DFT results

Task: estimate the r2SCAN result for MgAgIn (P-6m2).
Answer: width of hyperbolic range 0.00 eV and mean interband ε2 from 800 to 2500 nm 30